RPBE run on hcp Ru(0001) / R-3m CaSi2(11-20) junction, bottom layer named first, 32:3 surface-cell coincidence, residual strain ≤ 1.1%, close-packed rows at 16° to those of the preceding crystal (remark: the same calculation in r2SCAN missed its lab check; an idealized interface; a lower structure may exist) finished: Wad (CaSi₂ on Ru) = 2.55 J m⁻²
r2SCAN+rVV10 run on the fcc Rh(111) / one sheet of graphene / fcc Rh(111) junction, listed from the bottom up, matched at 13:16:13 surface cells, strained by up to 0.8%, each crystal's close-packed rows turned from the last one's by 14° then 14°, the two leads aligned, taking the sheet's zigzag rows (remark: the same calculation in r2SCAN missed its lab check; an idealized interface; a layer is distorted or partly rebuilt; it has moments that may be an artifact) finished: work of adhesion (between the graphene and the upper Rh) = 1.41 J/m²
r2SCAN run on CsCl-type RhAl(110) / Si-terminated fluorite NiSi2(111) junction, listed from the bottom up, strained by up to 1.4%, each crystal's close-packed rows turned from the last one's by 9° (remark: this method missed its lab check; an idealized interface) finished: work of adhesion (W_adh) between the lower RhAl slab and the upper NiSi₂ slab = 2.25 J m⁻²
RPBE run on the CsCl-type RuAl(110) / 4 atomic planes of hcp Ru(0001) / CsCl-type RuAl(110) junction, listed from the bottom up, matched at 5:10:5 surface cells, strained by up to 3.2%, close-packed rows parallel (remark: the same calculation in r2SCAN missed its lab check; an idealized interface) finished: adhesion work at the Ru/top RuAl interface = 3.90 J m⁻²
RPBE run on hcp Ru(0001) / C2/m Al8Mo3(010) junction, bottom layer named first, 14:1 surface-cell coincidence, residual strain ≤ 2.4%, close-packed rows at 9° to those of the preceding crystal (remark: the same calculation in r2SCAN missed its lab check; an idealized interface) finished: Wad (Al₈Mo₃ on Ru) = 3.54 J m⁻²
r2SCAN run on coincidence interface of tetragonal MoSi2(110) with N-terminated WC-type TaN(0001), lattices matched 4:9 by surface cells, in-plane rotation 0.1°, TaN lattice strained to fit by 2.8% and 2.5% (remark: this method missed its lab check; an idealized interface; its electronic or magnetic state is unsure; the parted face is only metastable) finished: adhesion work = 2.63 J m⁻²
r2SCAN run on hcp Ru(0001) / C40 TaSi2(0001) junction, bottom-up, matched 3:1 in-plane cells, ≤ 1% lattice strain, aligned close-packed directions (remark: this method missed its lab check; an idealized interface) finished: Wad (TaSi₂ on Ru) = 5.33 J m⁻²
RPBE run on Al-terminated θ-CuAl2(110) / 7 atomic planes of N-terminated rock-salt TiN(111) / Al-terminated θ-CuAl2(110) junction, lowest layer named first, shared in-plane supercell holding 7:19:7 surface cells, peak strain 1.8%, angle between close-packed rows across the lower interface 10°, across the upper 10° (remark: the same calculation in r2SCAN missed its lab check; an idealized interface; a layer is distorted or partly rebuilt; a lower structure may exist) finished: adhesion work between TiN and the top CuAl₂ = 1.94 J m⁻²
RPBE run on bcc W(110) / FeB-type TiSi(010) junction, bottom layer named first, 9:2 surface-cell coincidence, residual strain ≤ 2.5%, close-packed rows at 4° to those of the preceding crystal (remark: the same calculation in r2SCAN missed its lab check; an idealized interface) finished: Wad (TiSi on W) = 3.51 J m⁻²
r2SCAN run on fcc Ir(111)/N-terminated NaCl-type TiN(111) (7 atomic layers)/fcc Ir(111) stack, stack listed bottom to top, 16:13:16 surface unit cells, maximum strain 0.5%, twist between close-packed rows of successive crystals 14° then 14°, leads twinned (remark: this method missed its lab check; an idealized interface; a lower structure may exist) finished: Dupré work of adhesion WA between TiN and the Ir beneath it = 1.81 J m⁻², work of adhesion between the TiN and the upper Ir = 1.82 J m⁻²
r2SCAN run on Ti-terminated rock-salt TiN(111) / CsCl-type RuAl(110) junction, bottom layer named first, 10:6 surface-cell coincidence, residual strain ≤ 1.2%, close-packed rows at 19° to those of the preceding crystal (remark: this method missed its lab check; an idealized interface) finished: work of adhesion (W_adh) between the lower TiN slab and the upper RuAl slab = 4.73 J m⁻²
r2SCAN run on heterostructure of two (110)-oriented body-centered cubic tungsten leads separated by 6 atomic planes of (001)-oriented TiN in the rock-salt structure, lowest layer named first, shared in-plane supercell holding 15:12:15 surface cells, peak strain 2.2%, angle between close-packed rows across the lower interface 8°, across the upper 8° (remark: this method missed its lab check; an idealized interface) finished: work of adhesion between the TiN and the upper W = 2.49 J m⁻²